{"formula": "SrBe₂Si₂O₇", "sg": "Pmn2₁", "xc": "r2SCAN", "electronic permittivity": 2.81, "lowest optical vibration at Γ [cm⁻¹]": 75, "highest vibration at Γ, with the longitudinal shift [cm⁻¹]": 1106, "mean frequency of the polar vibrations [cm⁻¹]": 113}
{"formula": "Y₆IrO₁₂", "sg": "R3̄", "xc": "HSE06", "calculated least direct gap [eV]": 2.21, "calculated band gap with spin-orbit coupling [eV]": 2.03}
{"formula": "LaY₂Si₆N₁₁", "sg": "P4bm", "xc": "DD-r²SCANH with spin-orbit coupling", "excess of the least direct gap over the band gap by DD-r2SCANH [eV]": 0.00}
{"formula": "Cu₃W₂O₉", "sg": "Pnma", "xc": "r²SCAN+U", "formation energy [eV/atom]": -1.56}
{"formula": "VNiB", "sg": "Pnma", "xc": "r2SCAN", "net magnetic moment [μB/atom]": 0.00}
{"formula": "Sr₂YbMgSi₂O₈", "sg": "P2₁/c", "xc": "r2SCAN", "calculated band gap [eV]": 0.57}
{"formula": "LiGe", "sg": "I4₁/amd", "xc": "r²SCAN, from the optical spectrum", "plasma energy of the free electrons [eV]": 6.75}
{"formula": "Hf7C5Cl4", "sg": "P-3m1", "xc": "r²SCAN, from the optical spectrum", "plasma energy of the free electrons [eV]": 2.60}
{"formula": "MoReSi₂", "sg": "P4mm", "xc": "Meep, on r²SCAN", "contrast of the mask's dense lines [%]": 96.9, "mask's difference in best focus between two pitches [nm]": 5.4}
{"formula": "Sr₃SnS₄", "sg": "R3̄m", "xc": "r2SCAN", "shear modulus [GPa]": 33, "Young's modulus [GPa]": 82}
{"formula": "Al4Ge3O12", "sg": "C2/m", "xc": "r2SCAN", "formation energy [eV/atom]": -2.59}
{"formula": "LiC₆", "sg": "P6/mmm", "xc": "phonons alone in r²SCAN, at 300 K", "mean free path of electrons at 300 K in r2SCAN [nm]": 40.5}